First-principles data

KNaH₂S₂ in Pm, (001)-plane biaxial strain: -0.5% by PBE → strain perpendicular to the (001) plane 0.247 %
titanium(III) oxychloride in Pmmn, (001)-plane biaxial strain: +3% by r2SCAN+D3(BJ) → strain perpendicular to the (001) plane -2.743 %
Fe₄S₃Te in P4mm, (001)-plane biaxial strain: +3% by PBE+D3(BJ) (remark: doubtful) → strain perpendicular to the (001) plane -3.240 %
V₃Fe₃Co₂ in P4̄m2, (001)-plane biaxial strain: +1% by PBEsol → strain perpendicular to the (001) plane -1.002 %
GaAl₂As₃ in I4̄m2, (001)-plane biaxial strain: -1% by PBE → strain perpendicular to the (001) plane 0.908 %
BaZn₂Sn₂ in P4/nmm, (001)-plane biaxial strain: +1% by PBEsol → strain perpendicular to the (001) plane -0.923 %
fresnoite (Ba₂TiSi₂O₈), (001)-plane biaxial strain: +4.5% by r²SCAN → strain perpendicular to the (001) plane -4.452 %
RhCuAl2 in P4mm, +1% biaxial strain in the (001) plane by PBE (remark: doubtful) → strain perpendicular to the (001) plane -0.760 %
GeSi₂ in I4̄m2, (001)-plane biaxial strain: +0.5% by PBEsol → strain perpendicular to the (001) plane -0.397 %
Mn₆SiSnC₂ in P4/mmm, (001)-plane biaxial strain: +2.4% by PBEsol → strain perpendicular to the (001) plane -1.159 %
Na2Re2AsP in P4mm, -1.5% biaxial strain in the (001) plane by PBE → strain perpendicular to the (001) plane 1.242 %
HfTi₂N₂O in I4mm, (001)-plane biaxial strain: -4.5% by LDA → strain perpendicular to the (001) plane 3.309 %
Mg₄SSeTe₂ in P4̄2m, (001)-plane biaxial strain: +0.5% by PBEsol → strain perpendicular to the (001) plane -0.758 %
Mn₃Co₆Ga₂Si in I4/mmm, (001)-plane biaxial strain: -0.5% by PBEsol → strain perpendicular to the (001) plane 0.641 %
Cs2HgO2 in I4/mmm, -1% biaxial strain in the (001) plane by PBE → strain perpendicular to the (001) plane 0.703 %
NiAl₇ in I4/mmm, (001)-plane biaxial strain: +3.6% by PBEsol → strain perpendicular to the (001) plane -1.842 %
NiAgSi₄ in P4/mmm, (001)-plane biaxial strain: -2% by PBEsol → strain perpendicular to the (001) plane 3.120 %
Li₆ZnO₄ in P4₂/nmc, (001)-plane biaxial strain: +0.5% by PBE → strain perpendicular to the (001) plane -0.241 %
PdAuPb₄ in I422, (001)-plane biaxial strain: -1.2% by r²SCAN → strain perpendicular to the (001) plane 1.614 %
CsAg₂In₂As₃ in P4̄m2, (001)-plane biaxial strain: +1.5% by PBEsol → strain perpendicular to the (001) plane -1.788 %
defect chalcopyrite cadmium gallium selenide, (001)-plane biaxial strain: +1.5% by r²SCAN → strain perpendicular to the (001) plane -1.781 %
Mn₃Co₃Pt₂ in P4mm, (001)-plane biaxial strain: +1% by PBE (remark: not the ground state) → strain perpendicular to the (001) plane -1.269 %
HZO in P4̄m2, (001)-plane biaxial strain: +2.4% by PBE → strain perpendicular to the (001) plane -0.843 %
LuSi₂NbO₈ in I4̄m2, (001)-plane biaxial strain: -3% by PBEsol → strain perpendicular to the (001) plane 2.010 %